Simulation summary

The reaction Ni* + HfCl4(g) → [1 Hf in Ni's place, with 2 Cl adsorbed]* + NiCl2(g) at a top Ni atom (originally bonded to 5 O) on bare NiO(100) (1.38 nm² cell) was studied in rev-vdW-DF2//r²SCAN+rVV10 (remark: not checked against measurements), where its reaction energy of the conversion equals -1.57 eV.
the metathesis reaction MoF6 + AlH3 → MoHF5 + AlH2F in the gas phase was studied in transition-state theory with Eckart tunneling on PW6B95-D3(BJ)//ωB97X-D3(BJ) (remark: not checked against measurements; overstated, as the saddle lies below the reactants), where its log10 rate constant (cm3 molecule-1 s-1, 100 °C, high-P limit) equals -11.5, its log10 rate constant (cm3 molecule-1 s-1, 200 °C, high-P limit) equals -11.7, its log10 rate constant (cm3 molecule-1 s-1, 300 °C, high-P limit) equals -11.8 and its log10 rate constant (cm3 molecule-1 s-1, 400 °C, high-P limit) equals -11.8.